Computed values

According to HSE06 on r²SCAN geometries, a Ga atom (bonded to 4 O at 1.80 to 1.89 Å) in a-InGaZnO4 at a low density of 5.24 g/cm³ (melt-quench model no. 6, without defects) (remark: such values missed their lab check; a learned potential made the glass; the sign means little, as η is near 1) has a ⁷¹Ga quadrupolar coupling constant C_Q of 15.1 MHz.
At the LAK on r²SCAN geometries level, a Ga atom (bonded to 4 O; 3.85 Å from the defect) (the higher in coupling of 2 such) at interstitial H (charge +1; as a hydroxyl; nearest metals Ga at 2.5 Å, Ga at 2.5 Å, Zn at 2.6 Å, Zn at 2.9 Å and Ga at 3.1 Å) in a-GaZnO (Ga:Zn = 5:1) (remark: such values missed their lab check; a learned potential made the glass) shows a ⁷¹Ga quadrupolar coupling constant C_Q of 18.3 MHz.